Task: estimate the r2SCAN+SOC result for a (010)-oriented surface of TaNbW<sub>6</sub> (Imm2) (film 6.7 angstroms in thickness).
Answer: E<sub>vac</sub> − E<sub>F</sub> 4.85 eV